DFT results

Within r2SCAN+rVV10, KFe4As4 (potassium iron arsenide) [Cmmm, no. 65] is found to have a maximum magnetic moment on an individual atom of 2.67 μB, a μ0M of 0.00 T, a modulus of the electron spin polarization P(EF) of 0.0 % and an E(lowest non-FM order) − E(FM) of -276.6 meV per magnetic atom. Within r2SCAN+U, NiFe3O6 (nickel iron oxide) [Pc, no. 7] is found to have a maximum magnetic moment on an individual atom of 3.88 μB, a μ0M of 0.00 T and an E(lowest non-FM order) − E(FM) of -135.6 meV per magnetic atom. Within r2SCAN, α-ReO2 is found to have a maximum magnetic moment on an individual atom of 0.42 μB, a μ0M of 0.00 T, a modulus of the electron spin polarization P(EF) of 0.0 % and an E(lowest non-FM order) − E(FM) of -8 meV per magnetic atom. quadruple perovskite Cu3CdFe4O12 was studied in r2SCAN, where its maximum magnetic moment on an individual atom equals 3.14 μB, its μ0M equals 0.80 T, its modulus of the electron spin polarization P(EF) equals 74 % and its E(lowest non-FM order) − E(FM) equals 51 meV per magnetic atom. Within r2SCAN, the Ho-Tl compound Ho5Tl3 [I4/mcm, no. 140] (remark: 4f moments left out) is found to have a maximum magnetic moment on an individual atom of 0.12 μB, a μ0M of 0.06 T, a modulus of the electron spin polarization P(EF) of 59 % and an E(lowest non-FM order) − E(FM) of 11 meV per magnetic atom. Within PBE, ScTi4PdBi2 [I4/mcm] is found to have a maximum magnetic moment on an individual atom of 0.29 μB, a μ0M of 0.15 T, a modulus of the electron spin polarization P(EF) of 9 % and an E(lowest non-FM order) − E(FM) of 4 meV per magnetic atom. Within r2SCAN, La2Mn2FeGe5 (lanthanum manganese iron germanide) [P4mm, no. 99] is found to have a maximum magnetic moment on an individual atom of 3.88 μB and a modulus of the electron spin polarization P(EF) of 17 %. Mn5Fe2S8 (manganese iron sulfide) [P-4, no. 81] was studied in r2SCAN+rVV10, where its maximum magnetic moment on an individual atom equals 4.09 μB, its μ0M equals 0.19 T and its E(lowest non-FM order) − E(FM) equals -369 meV per magnetic atom. Within r2SCAN, LiMnIrH6 (lithium manganese iridium hydride) [F-43m, no. 216] is found to have a maximum magnetic moment on an individual atom of 4.26 μB, a μ0M of 0.00 T and an E(lowest non-FM order) − E(FM) of -32 meV per magnetic atom. Within r2SCAN, MnVO4 (manganese vanadium oxide) [P21/c, no. 14] is found to have a maximum magnetic moment on an individual atom of 2.65 μB, a μ0M of 0.81 T, a modulus of the electron spin polarization P(EF) of 100 % and an E(lowest non-FM order) − E(FM) of 15 meV per magnetic atom. Within r2SCAN+rVV10, MnNiSi (manganese nickel silicide) [P4/nmm, no. 129] is found to have a maximum magnetic moment on an individual atom of 3.03 μB, a μ0M of 0.97 T, a modulus of the electron spin polarization P(EF) of 43 % and an E(lowest non-FM order) − E(FM) of 115 meV per magnetic atom. In the lab, MnNiSi (Pnma) shows a saturation moment per atom of 0.773 μB (300 K, at 20 kOe). Within r2SCAN, Ti2Nb3Ni4Ir11 [P4/mmm] is found to have a maximum magnetic moment on an individual atom of 0.42 μB, a μ0M of 0.06 T, a modulus of the electron spin polarization P(EF) of 15 % and an E(lowest non-FM order) − E(FM) of 0.0 meV per magnetic atom.